Simulation summary

gas-phase reaction SiH3(NMe2) + HF → SiH3F + HNMe2; transition-state theory on ωB97M-V//PBE0-D3(BJ) (remark: not checked against measurements; the barrier from the reactants' complex may be much higher); log10 of the rate per molecule in s⁻¹ at a co-reactant partial pressure of 100 Pa and 200 °C 1.5; log10 of the rate per molecule in s⁻¹ at a co-reactant partial pressure of 100 Pa and 300 °C 1.6; log10 of the rate per molecule in s⁻¹ at a co-reactant partial pressure of 100 Pa and 400 °C 1.7
gas-phase reaction Ga(OtBu)3 + H2O → Ga(OH)(OtBu)2 + tBuOH; transition-state theory on ωB97M-V//PBE0-D3(BJ) (remark: not checked against measurements; the saddle lies below the separated products; the reactants first form a complex; the barrier from the reactants' complex may be much higher); log10 of the rate per molecule in s⁻¹ at a co-reactant partial pressure of 100 Pa and 200 °C 6.0; log10 of the rate per molecule in s⁻¹ at a co-reactant partial pressure of 100 Pa and 300 °C 5.4; log10 of the rate per molecule in s⁻¹ at a co-reactant partial pressure of 100 Pa and 400 °C 5.0
gas-phase reaction MoCl4(PMe3)2 + SiH4 → MoHCl3(PMe3)2 + SiH3Cl; transition-state theory on ωB97M-V//PBE0-D3(BJ) (remark: not checked against measurements; oxidative addition wasn't searched); log10 of the rate per molecule in s⁻¹ at a co-reactant partial pressure of 100 Pa and 200 °C -14.5; log10 of the rate per molecule in s⁻¹ at a co-reactant partial pressure of 100 Pa and 300 °C -11.8; log10 of the rate per molecule in s⁻¹ at a co-reactant partial pressure of 100 Pa and 400 °C -9.8
gas-phase reaction SiMe(NMe2)3 + HF → SiMeF(NMe2)2 + HNMe2; transition-state theory on PBE0-D3(BJ) (remark: not checked against measurements; the barrier from the reactants' complex may be much higher); log10 of the rate per molecule in s⁻¹ at a co-reactant partial pressure of 100 Pa and 200 °C -0.6; log10 of the rate per molecule in s⁻¹ at a co-reactant partial pressure of 100 Pa and 300 °C -0.1; log10 of the rate per molecule in s⁻¹ at a co-reactant partial pressure of 100 Pa and 400 °C 0.2
gas-phase reaction P(NMe2)3 + H2O → P(NMe2)2(OH) + HNMe2; transition-state theory on ωB97M-V//PBE0-D3(BJ) (remark: not checked against measurements; the barrier from the reactants' complex may be much higher); log10 of the rate per molecule in s⁻¹ at a co-reactant partial pressure of 100 Pa and 200 °C -12.1; log10 of the rate per molecule in s⁻¹ at a co-reactant partial pressure of 100 Pa and 300 °C -9.6; log10 of the rate per molecule in s⁻¹ at a co-reactant partial pressure of 100 Pa and 400 °C -7.9
the gas-phase reaction NiI2 + SiH4 → NiHI + SiH3I; transition-state theory on CCSD(T)//PBE0-D3(BJ) (remark: not checked against measurements; the saddle lies below the separated products; the program warned about an electronic state; a large T1 diagnostic; oxidative addition wasn't searched); log10 of the rate per molecule in s⁻¹ at a co-reactant partial pressure of 100 Pa and 200 °C -2.9; log10 of the rate per molecule in s⁻¹ at a co-reactant partial pressure of 100 Pa and 300 °C -1.6; log10 of the rate per molecule in s⁻¹ at a co-reactant partial pressure of 100 Pa and 400 °C -0.6
the gas-phase reaction HfCp(NMe2)3 + HF → HfCpF(NMe2)2 + HNMe2; transition-state theory on PBE0-D3(BJ) (remark: not checked against measurements; the reactants first form a complex; the barrier from the reactants' complex may be much higher); log10 of the rate per molecule in s⁻¹ at a co-reactant partial pressure of 100 Pa and 300 °C 6.3; log10 of the rate per molecule in s⁻¹ at a co-reactant partial pressure of 100 Pa and 400 °C 5.7
gas-phase reaction Te(OiPr)2 + H2O → Te(OH)(OiPr) + iPrOH; transition-state theory on ωB97M(2)//PBE0-D3(BJ) (remark: not checked against measurements; the barrier from the reactants' complex may be much higher); log10 of the rate per molecule in s⁻¹ at a co-reactant partial pressure of 100 Pa and 200 °C -5.2; log10 of the rate per molecule in s⁻¹ at a co-reactant partial pressure of 100 Pa and 300 °C -3.9; log10 of the rate per molecule in s⁻¹ at a co-reactant partial pressure of 100 Pa and 400 °C -3.0
gas-phase reaction SeF2 + H2O → SeF(OH) + HF; transition-state theory on r²SCAN-D4//PBE0-D3(BJ) (remark: not checked against measurements; the barrier from the reactants' complex may be much higher); log10 of the rate per molecule in s⁻¹ at a co-reactant partial pressure of 100 Pa and 200 °C -6.8; log10 of the rate per molecule in s⁻¹ at a co-reactant partial pressure of 100 Pa and 300 °C -5.1; log10 of the rate per molecule in s⁻¹ at a co-reactant partial pressure of 100 Pa and 400 °C -4.0
gas-phase reaction Zn(NEt2)2 + NH3 → Zn(NH2)(NEt2) + HNEt2; transition-state theory on ωB97M(2)//PBE0-D3(BJ) (remark: not checked against measurements; the barrier from the reactants' complex may be much higher); log10 of the rate per molecule in s⁻¹ at a co-reactant partial pressure of 100 Pa and 200 °C 0.6; log10 of the rate per molecule in s⁻¹ at a co-reactant partial pressure of 100 Pa and 300 °C 1.0; log10 of the rate per molecule in s⁻¹ at a co-reactant partial pressure of 100 Pa and 400 °C 1.2
gas-phase reaction SiH3(NEt2) + H2O → SiH3(OH) + HNEt2; transition-state theory on r²SCAN-D4//PBE0-D3(BJ) (remark: not checked against measurements; the barrier from the reactants' complex may be much higher); log10 of the rate per molecule in s⁻¹ at a co-reactant partial pressure of 100 Pa and 200 °C -4.3; log10 of the rate per molecule in s⁻¹ at a co-reactant partial pressure of 100 Pa and 300 °C -3.2; log10 of the rate per molecule in s⁻¹ at a co-reactant partial pressure of 100 Pa and 400 °C -2.5
gas-phase reaction SiH3(NSi2H6) + HF → SiH2F(NSi2H6) + H2, NSi2H6: disilylamido; transition-state theory on CCSD(T)//PBE0-D3(BJ) (remark: not checked against measurements; the barrier from the reactants' complex may be much higher); log10 of the rate per molecule in s⁻¹ at a co-reactant partial pressure of 100 Pa and 200 °C -10.3; log10 of the rate per molecule in s⁻¹ at a co-reactant partial pressure of 100 Pa and 300 °C -8.0; log10 of the rate per molecule in s⁻¹ at a co-reactant partial pressure of 100 Pa and 400 °C -6.4